Computed values

According to r2SCAN+rVV10, Hg4PaI5 (space group I4/m, #87) has an avg. Bader vol. (Hg) of 37.3 Å3, an avg. Bader vol. (Pa) of 21.1 Å3 and an avg. Bader vol. (I) of 46.0 Å3.
According to r2SCAN shifted to the HSE06 gap, EuIr2P2 (space group P3_221, #154) has an ordinary index n_o at 589 nm (E ⊥ c) of 4.34 and a RI at 589 nm (along c) of 3.87.
According to r2SCAN+rVV10, CsRbRu2S4 (space group Cm, #8) has a conduction-band effective mass of 3.60 m_0.
According to r2SCAN+rVV10, C12H14Cl2N2O8 (space group P-1, #2) has a per-atom electron population of the occupied N(2p) states of 3.1, a DOS-weighted average of E − E_VBM over occupied N 2p states of -6.15 eV, a per-atom electron population of the occupied Cl(3p) states of 1.4 and a DOS-weighted average of E − E_VBM over occupied Cl 3p states of -6.99 eV.
At the r2SCAN level, Rb3Li2ZnF9 (space group P-3m1, #164) shows a real permittivity ε′ at 633 nm of 1.6 and an Im(ε) at 633 nm of 0.09.
At the r2SCAN level, Mg2Ni3P (space group P63/mmc) shows a shear modulus μ of 85.8 GPa, an elastic modulus (E) of 214 GPa, a Poisson's ratio of 0.25, a theoretical density of 5.61 g/cm³, a bulk modulus of 141 GPa and a universal anisotropic index of 0.13.
At the r2SCAN level, Sr2GaSbO6 (space group I4/m, #87) shows a V_zz(Sr) of -3.17 ×10²¹ V/m², a quadrupole asymmetry parameter for strontium of 0.00, a Sr quadrupolar coupling constant C_Q (absolute value) of 23.4 MHz, a highest Sr NQR frequency of 3.90 MHz, a V_zz(Ga) of 1.45 ×10²¹ V/m² and a quadrupole asymmetry parameter for gallium of 0.00.
At the r2SCAN with spin–orbit coupling level, ZrSn3F10 (space group Cmcm) shows a r²SCAN bandgap including SOC of 4.29 eV.
According to r2SCAN, MgTi2V (space group P4/mmm, #123) has a mean interband ε″ (800–2500 nm) of 40.
At the r2SCAN level, CaAuScS3 (space group Cmcm, #63) (remark: elastically unstable) shows an elastic tensor component C11 of 87.7 GPa, an elastic tensor component C12 of 23.9 GPa, an elastic tensor component C13 of 28.3 GPa, an elastic tensor component C22 of 64.4 GPa, an elastic tensor component C23 of 28.4 GPa and an elastic tensor component C33 of 194 GPa.
According to r2SCAN, ZrNbMo (space group Imma, #74) has a bulk modulus B_0 of 169 GPa.
According to r2SCAN, Cs2AgYF6 (space group Fm-3m, #225) has a conduction-band effective mass of 0.55 m_0.
At the r2SCAN level, Eu3Rh2B2N3 (space group I4/mmm, #139) shows a Eu 5d projected DOS at the Fermi level (states/eV per Eu atom) of 0.14, a Eu 4f projected DOS at the Fermi level (states/eV per Eu atom) of 2.51, a Rh 4d projected DOS at the Fermi level (states/eV per Rh atom) of 0.60, a B 2p projected DOS at the Fermi level (states/eV per B atom) of 0.11 and a N 2p projected DOS at the Fermi level (states/eV per N atom) of 0.17.
According to r2SCAN, Pt3Sb2 (space group P-3m1, #164) has an unscreened Drude plasma energy of 5.89 eV, a lowest of the three principal unscreened plasma energies of 5.32 eV, a first (lowest) plasmon energy of 13.90 eV, a negative of the ratio of the real to the imaginary part of the permittivity at 633 nm of 0.48, a percentage of solar radiation absorbed by an opaque slab of 34 % and a T_vis of a 10 nm film of 28 %.
At the r2SCAN level, GdCoC (space group P42/mmc) shows a per-atom electron population of the occupied Gd(5d) states of 2.1, a per-atom electron population of the occupied Gd(4f) states of 7.1, a centroid of the occupied Gd 4f PDOS (E_F = 0) of -4.66 eV, a per-atom electron population of the occupied Co(3d) states of 7.7, a centroid of the occupied Co 3d PDOS (E_F = 0) of -2.18 eV and a per-atom electron population of the occupied C(2p) states of 3.4.
According to r2SCAN, CaNi5Sb3 (space group Cmcm) has an optical absorption per unit volume of a small spherical particle in water between 400 and 700 nm of 25 μm²/μm³ and an optical absorption per unit volume of a small spherical particle in water between 700 and 1350 nm of 6.1 μm²/μm³.
According to r2SCAN, YAm6O12 (space group R-3) has an average Y Bader charge of 2.22 e, an average Am Bader charge of 2.21 e and an average O Bader charge of -1.29 e.
According to r2SCAN+rVV10, PaHSI (space group R3m, #160) has a site-projected magnetic moment of Pa of 0.74 μB.
According to r2SCAN, L12-ordered CuAu3 has an intraband plasma frequency of 7.57 eV, a root-mean-square Fermi velocity of 11.2 ×10⁵ m/s and a product of resistivity and mean free path of 10.2 ×10⁻¹⁶ Ω m².
According to r2SCAN, Pt6Si5 (space group P21/m) has a calculated fundamental gap including spin–orbit effects of 0.00 eV.
According to r2SCAN, ScNi4Cd (space group F-43m, #216) has a shear modulus μ of 77.1 GPa, an elastic modulus (E) of 199 GPa, a Poisson's ratio of 0.29, a theoretical density of 8.23 g/cm³, a bulk modulus of 161 GPa and a universal anisotropic index of 0.11.
According to r2SCAN+U, Ba2BiCu4O8 (space group Cmmm, #65) has an intraband plasma frequency of 2.12 eV, a root-mean-square Fermi velocity of 3.85 ×10⁵ m/s, a product of resistivity and mean free path of 49.5 ×10⁻¹⁶ Ω m², a minimum plasma energy ħω_p of 0.19 eV, a ħω_p (max) of 3.65 eV and a ρ × λ (best axis) of 17.3 ×10⁻¹⁶ Ω m².
According to r2SCAN, Ag3Sn (space group P-6m2, #187) has a DOS at the Fermi level of 0.32 per eV per atom.
At the r2SCAN level, ScHfNiRu (space group F-43m, #216) shows a minimum Hf–Ni interatomic distance of 2.76 angstrom, a minimum Sc–Ni interatomic distance of 2.76 angstrom and a minimum Sc–Ru interatomic distance of 2.76 angstrom.